Simulation summary

Crystal  Case  Functional  Remark  Result
diffusion of Li along the Rh(111)–α-Al2O3(0001) coincidence boundary, Al2O3 being Al-terminated  matched at 3:1 surface cells, rotated by 30°, Al2O3 strained by -2.2% and -2.2%  r2SCAN  this method missed its lab check; an idealized interface; the cell's two interfaces act on each other across the thin layer  diffusion activation energy along [-101], including any defect formation 1.16 eV; diffusion activation energy along [1-21], including any defect formation 1.16 eV; activation energy in the easiest direction minus the bulk value -2.30 eV; effective boundary activation energy with segregation, Qgb + E_seg, minus the bulk activation energy (lowest-Q direction) -3.16 eV
diffusion of W within the plane of the Σ3 (112)/[1-10] symmetric tilt GB of FCC Rh  -  RPBE  the same calculation in r2SCAN missed its lab check  diffusion activation energy along [1-10], including any defect formation 2.69 eV; diffusion activation energy along [11-1], including any defect formation 2.68 eV; activation energy in the easiest direction minus the bulk value -1.22 eV; effective boundary activation energy with segregation, Qgb + E_seg, minus the bulk activation energy (lowest-Q direction) -1.27 eV
Zn diffusing along the (10-13)[1-210] STGB of hcp Ru  -  PBEsol  the same calculation in r2SCAN missed its lab check  diffusion activation energy along [1-210], including any defect formation 3.30 eV; diffusion activation energy along [30-3-2], including any defect formation 5.18 eV; activation energy in the easiest direction minus the bulk value -1.69 eV; effective boundary activation energy with segregation, Qgb + E_seg, minus the bulk activation energy (lowest-Q direction) -2.36 eV
S diffusion along the Σ3 (112)[1-10] symmetric tilt grain boundary in bcc Mo  -  RPBE  the same calculation in r2SCAN missed its lab check  diffusion activation energy along [1-10], including any defect formation 2.15 eV; diffusion activation energy along [11-1], including any defect formation 2.23 eV; activation energy in the easiest direction minus the bulk value -0.59 eV; effective boundary activation energy with segregation, Qgb + E_seg, minus the bulk activation energy (lowest-Q direction) -1.14 eV
diffusion of C within the plane of the Σ3 (111)/[1-10] symmetric tilt GB of FCC Cu  -  PBEsol  the same calculation in r2SCAN missed its lab check  diffusion activation energy along [1-10], including any defect formation 1.01 eV; diffusion activation energy along [11-2], including any defect formation 1.01 eV; activation energy in the easiest direction minus the bulk value -0.19 eV; effective boundary activation energy with segregation, Qgb + E_seg, minus the bulk activation energy (lowest-Q direction) -0.23 eV
Nb diffusion along the Σ5 (210)[001] symmetric tilt grain boundary in fcc Ir  -  RPBE  the same calculation in r2SCAN missed its lab check  diffusion activation energy along [001], including any defect formation 2.77 eV
B diffusion along the Σ3 (110) twist grain boundary in bcc W  -  RPBE  the same calculation in r2SCAN missed its lab check  diffusion activation energy along [1-12], including any defect formation 1.90 eV; diffusion activation energy along [1-1-1], including any defect formation 2.40 eV; activation energy in the easiest direction minus the bulk value 0.33 eV; effective boundary activation energy with segregation, Qgb + E_seg, minus the bulk activation energy (lowest-Q direction) -1.17 eV